Al-doped 4H-SiC (N_Al = 10^20 cm⁻³, T_growth = 1800 °C, anion share = 0.8); VASP (PBEsol); log₁₀ of the valence-band hole concentration in cm⁻³: 19.40; acceptor level above the valence band maximum: 0.160 eV; supersaturation (μ − μ_sat): -0.289 eV